First-principles data

Task: estimate the transition-state theory on HSE06-D3(BJ)//r2SCAN+rVV10 result for the reaction O-GaEt2* + H → O-GaEt(CH2CH2)* + H2 (hydrogen abstraction by a radical; following O-H* + GaEt3 → O-GaEt2* + C2H6; the grafted Ga is bonded to one O and one OH of the surface) on α-cristobalite SiO2(101) with 4.9 single silanols per nm² (1.63 nm² cell) (remark: not checked against measurements).
Answer: base-10 logarithm of the forward reaction rate (s⁻¹ per vacant site) for the gaseous reactant at 1 Torr and 100 °C 3.8, base-10 logarithm of the forward reaction rate (s⁻¹ per vacant site) for the gaseous reactant at 1 Torr and 200 °C 4.2, base-10 logarithm of the forward reaction rate (s⁻¹ per vacant site) for the gaseous reactant at 1 Torr and 300 °C 4.5 and base-10 logarithm of the forward reaction rate (s⁻¹ per vacant site) for the gaseous reactant at 1 Torr and 400 °C 4.7

Task: estimate the transition-state theory on HSE06-D3(BJ)//r2SCAN+rVV10 with a ωB97M-V cluster correction result for the etch step (*Si)(*SiH)2Si(OH) + HF(g) → (*SiH)2SiF(OH) + *SiH (HF breaking the Si-Si back bond) on Si(110), with one H on each top Si atom (1.25 nm² cell) (remark: r2SCAN+rVV10 missed its lab check on barriers).
Answer: base-10 logarithm of the reaction rate in s⁻¹ per unoccupied site, starting from the gaseous reactant at 1 Torr and 25 °C -24.9, base-10 logarithm of the reaction rate in s⁻¹ per unoccupied site, starting from the gaseous reactant at 1 Torr and 250 °C -12.8, base-10 logarithm of the reaction rate in s⁻¹ per unoccupied site, starting from the gaseous reactant at 1 Torr and 600 °C -6.2, log10 of the elementary-step rate constant in s⁻¹ from the adsorbed state at T = 25 °C -21.7, log10 of the elementary-step rate constant in s⁻¹ from the adsorbed state at T = 250 °C -7.0 and log10 of the elementary-step rate constant in s⁻¹ from the adsorbed state at T = 600 °C 0.9

Task: estimate the transition-state theory on r2SCAN+rVV10 result for the etch step Cl2(g) → Cl (on a further Ge) + Cl (on a further Ge), with the surface's Ge-Ge and Ge-Ge parted, and Ge-F formed (the first reaction of Cl2 near the Ge-Ge back bond of (*Ge)GeF3; once the site has reacted with 2 F2) on Ge(111) with every top Ge atom bearing a single F (1.25 nm² cell) (remark: this method missed its lab check on barriers; an adsorbed atom starts beneath the surface; another bond may react more easily).
Answer: log10 of the rate per vacant site in s⁻¹ for barrier crossing from the gas phase, 1 Torr and 25 °C -8.9, log10 of the rate per vacant site in s⁻¹ for barrier crossing from the gas phase, 1 Torr and 250 °C -4.0, log10 of the rate per vacant site in s⁻¹ for barrier crossing from the gas phase, 1 Torr and 600 °C -1.3, log10 k_ads→TS (s⁻¹) at 25 °C, adsorbed state as reactant -2.9, log10 k_ads→TS (s⁻¹) at 250 °C, adsorbed state as reactant 3.7 and log10 k_ads→TS (s⁻¹) at 600 °C, adsorbed state as reactant 7.2